When Pd$_8$Fe$_2$As (C2/m) is calculated with r2SCAN, the orbital-resolved DOS at E$_F$ for Fe 3d (eV⁻¹ per Fe atom) is 0.81, the orbital-resolved DOS at E$_F$ for Pd 4d (eV⁻¹ per Pd atom) is 0.32, the orbital-resolved DOS at E$_F$ for As 4s (eV⁻¹ per As atom) is 0.069 and the orbital-resolved DOS at E$_F$ for As 4p (eV⁻¹ per As atom) is 0.49. When rhombohedral perovskite AlBiO$_3$ is calculated with r2SCAN shifted to the HSE06 gap, the RI at 589 nm (polarization ⊥ c) is 2.38 and the refractive index n$_c$ at 589 nm is 2.32. When InAgCa$_4$N$_2$ (Amm2) is calculated with r2SCAN, the electric field gradient V$_{zz}$ at Ag is -12.1 ×10²¹ V/m², the electric field gradient asymmetry η at the silver nucleus is 0.39, the electric field gradient V$_{zz}$ at In is 11.6 ×10²¹ V/m², the electric field gradient asymmetry η at the indium nucleus is 0.16, the In quadrupolar coupling magnitude is 217 MHz and the highest nuclear quadrupole resonance frequency of indium is 36.1 MHz. When IrLa$_6$Br$_{11}$ (C2/m) is calculated with r2SCAN+rVV10, the Bader partial charge averaged over La sites is 1.74 e, the Bader partial charge averaged over Ir sites is -2.45 e and the Bader partial charge averaged over Br sites is -0.72 e. We ran r2SCAN+rVV10 on C$_2$H$_8$Hg$_3$NSb$_3$Se$_8$ (Aem2) and found that its m$_h$* (∥ c) is 3.3 m₀, its effective mass of holes in the b direction is 3.7 m₀ and its hole effective mass along [100] is 4.5 m₀. We ran r2SCAN on the Mössbauer signal from 119Sn nuclei in SnHgEu (P6$_3$mc) and found that its δ$_{IS}$ (Sn, rel. to CaSnO$_3$ or SnO$_2$) is 1.99 mm/s, its quadrupolar splitting for Sn is -0.06 mm/s, its electric field gradient V$_{zz}$ at Sn is 0.78 ×10²¹ V/m² and its electric field gradient asymmetry η at the tin nucleus is 0.00. When Ag$_3$SeO$_4$F (P$\bar{4}$3m) is calculated with r2SCAN, the Ag 4d electron count per atom (filled states) is 9.9, the normalized first moment of the occupied Ag 4d projected density of states about the VBM is -1.30 eV, the Se 4p electron count per atom (filled states) is 1.4, the normalized first moment of the occupied Se 4p projected density of states about the VBM is -6.99 eV, the O 2p electron count per atom (filled states) is 4.9 and the normalized first moment of the occupied O 2p projected density of states about the VBM is -4.11 eV. We ran r2SCAN on ScHfIr4Si2 (Amm2) and found that its real dielectric function ε$_1$(633 nm) is 7.6 and its optical dielectric constant (imaginary part, 633 nm) is 15.